First-principles data

strontium hydride fluoride (SrHF) (P4/nmm, tetragonal) was studied in DFT (r2SCAN), where its hole effective mass in the ab plane equals 1.1 m0 and its effective mass of holes in the c direction equals 1.4 m0.
Within DFT (r2SCAN), CrTlS₂ (R3m, rhombohedral) is found to have a mean energy of the filled sulfur 3p states measured from the valence band edge of -3.24 eV.